First-principles data

Q: What does r2SCAN on r2SCAN+rVV10 geometries give for an unsupported (001) nanosheet comprising 6 cationic layers of orthorhombic Pca21-HfO2 (polar c axis, 1 O replaced by 2 F apiece on each surface per 26 Å² cell, faces labeled by the as-cut polarization) (remark: not checked against measurements; the film left that phase as it relaxed, and what it became depends on the search)?
A: The excess energy per surface area (mean of both faces, relative to the crystal and free HF and H2O at 0 K) is -0.005 J/m², the energy relative to the bulk monoclinic (P21/c) phase and free HF and H2O at 0 K is 60.3 meV per cation and the vacuum level at the polarization's positive face minus that at its negative face is -0.14 eV.

Task: estimate the PBEsol on r2SCAN+rVV10 geometries result for an unsupported (101) nanosheet comprising 8 cationic layers of orthorhombic Pca21-Hf0.5Zr0.5O2 (polar axis c, Hf and Zr in alternate planes, with 1 × (O²⁻ added on the positive face and O²⁻ taken off on the negative face) per 37 Å² cell) (remark: not checked against measurements; includes the effect of the field from its faces' net charge; it may have no barrier to the lower form; only metastable).
Answer: excess energy per surface area (mean of both faces, relative to the crystal) 1.938 J/m², energy relative to the bulk monoclinic (P21/c) phase 611.7 meV per cation and energy change from the bare film (per pair of charges put on the faces, negative if favorable) 0.488 eV

Q: What does one-shot HSE06 on r2SCAN+rVV10 orbitals and geometries give for a free-standing (110) film of 3 cation layers cut from polar orthorhombic (Pca21) ZrO2 (polar axis c, bare) (remark: not checked against measurements; the film left that phase as it relaxed, and what it became depends on the search)?
A: The excess energy per surface area (mean of both faces, relative to the crystal) is 1.428 J/m² and the energy relative to the bulk monoclinic (P21/c) phase is 1166.6 meV per cation.